Computed values

trigonal Mg₃Mn₃Se₄Te₂ (P3m1) | r²SCAN (remark: not the ground state) | volume per atom 28.2 Å³/atom
trigonal CoNi₂Si₆ (P-3m1) | SCAN | volume per atom 12.6 Å³/atom
cubic ScAgCuGa (F-43m) | BEEF-vdW | volume per atom 16.9 Å³/atom
tetragonal Ti₃Cu₂Zn (P4/mmm) | PET-OMat-S (machine-learned potential) | volume per atom 14.9 Å³/atom